Computed values

Hf2Pt2Se3S5, sheet, +1.5% biaxial strain in its plane / DFT (PBEsol) / ionization energy 5.80 eV
S1 Se1 Zr1, 2D form / HSE03 (remark: doubtful) / ionization energy 6.13 eV
Mo1 Se3 Te1 W1, 2D form, uniaxial strain εxx = +0.75%, x ∥ shortest lattice vector / HSE06@PBE (remark: doubtful) / ionization energy 5.40 eV
S2 Zr1, 2D form, uniaxial strain εxx = +0.75%, x ∥ shortest lattice vector / PBE0@PBE / ionization energy 7.35 eV